Task: estimate the r²SCAN result for Cs2CaH4 (space group I4/mmm, tetragonal).
Answer: enthalpy of formation -0.45 eV atom⁻¹

Task: estimate the PET-OMAD-S (machine-learned potential) result for HfZrTi2N4 (space group Cmmm).
Answer: enthalpy of formation -1.91 eV atom⁻¹

Task: estimate the SCAN+rVV10 result for TiIrZn2 (space group F-43m, cubic).
Answer: enthalpy of formation -0.52 eV atom⁻¹

Q: What does r²SCAN give for Be3CdZn3Se7 (space group R3m, rhombohedral)?
A: The enthalpy of formation is -0.81 eV atom⁻¹.

Task: estimate the MACE-MPA-0 (machine-learned potential) result for CsErTe2 (space group R-3m, rhombohedral) (remark: not the ground state).
Answer: enthalpy of formation -1.40 eV atom⁻¹

Task: estimate the PET-MAD-S 1.6 (machine-learned potential) result for CsRbHfBr6 (space group I-4, tetragonal).
Answer: enthalpy of formation -2.02 eV atom⁻¹

Task: estimate the SevenNet-l3i5 (machine-learned potential) result for ordered SbGaS2.5Se0.5 (space group C2, monoclinic).
Answer: enthalpy of formation -0.38 eV atom⁻¹

Task: estimate the SCAN result for SnCdSeTe (space group P63mc, hexagonal) (remark: doubtful: it includes the strain energy of another functional's geometry).
Answer: enthalpy of formation -0.31 eV atom⁻¹